KLiTe2 (P63/mmc), at 1 GPa by PET-OMAD-S (machine-learned potential) => lowest optical phonon frequency at Γ (imaginary shown as negative) -31.58 cm-1
Ti2Fe4PbC (R-3m) by PET-OMat-S (machine-learned potential) => lowest optical phonon frequency at Γ (imaginary shown as negative) -293.3 cm-1